DFT (PBEsol) gives SrCa2Au3 (space group P4/mmm) a bulk modulus K of 54 GPa.